DFT results

With RPBE+D3, we obtain for orthorhombic Li<sub>8</sub>SiGeO<sub>8</sub> (Amm2, no. 38) (remark: doubtful: it includes the strain energy of another functional's geometry) an energy of mixing from Li4GeO4 and Li4SiO4 in the Cmcm structure of 1.336 meV/atom.